Simulation summary

Calculations on zircon-type hafnium silicate with r2SCAN yield a minimum site-exchange energy of two unlike atoms of 8.00 eV.
Calculations on cubic Pt7 Sn1 [Fm-3m, No. 225] with r2SCAN yield a bulk modulus of 244 GPa.
With r2SCAN, we obtain for rhombohedral Hf4 N5 Nb1 [R-3m, No. 166] a D$_{calc}$ of 12.55 g/cc, an energy relative to competing phases of 171 meV atom⁻¹, an energy of cohesion of 7.21 eV/atom and a D(E$_F$) of 0.32 per eV per atom.
Calculations on a neutral Ca vacancy in hexagonal Au6 Ca2 Ge3 [P-62m, No. 189] with r2SCAN yield a vacancy-induced change in total magnetic moment of 0.00 μ_B.
With r2SCAN, we obtain for monoclinic Ba1 Mo2 Nb1 Te3 [P2$_1$/m, No. 11] a bulk modulus of 51 GPa.
Calculations on the trigonal Li1 S1 Sc1 Se1 (11-20) surface [P3m1, No. 156] with r²SCAN+rVV10 yield an E$_{surf}$ of 0.83 J/m2.
With HSE06, we obtain for Al2WO6 [P-31m] a net magnetic moment μ of 0.00 Bohr magnetons per atom.
Calculations on orthorhombic Lu5 Pd4 Si6 [Immm, No. 71] with r2SCAN yield a net magnetic moment μ of 0.00 Bohr magnetons per atom.
With r2SCAN, we obtain for F at an interstitial site in cubic Fe7 In1 N2 [Fm-3m, No. 225] (remark: with a doubt in its output) a binding energy of an extra fluorine atom to the host lattice of 1.92 eV.
Calculations on orthorhombic Bi2 Ni3 Sb1 [Cmcm, No. 63] with r2SCAN yield a net magnetic moment μ of 0.00 Bohr magnetons per atom.
With r²SCAN, averaged at 300 K, over all directions, we obtain for orthorhombic Au2 Ge1 O3 [P2$_1$2$_1$2$_1$, No. 19] an average effective mass of holes of 2.01 mₑ.
Calculations on GdPdIn [P-62m] with r2SCAN yield an elastic shear modulus of 34 GPa and an E of 91 GPa.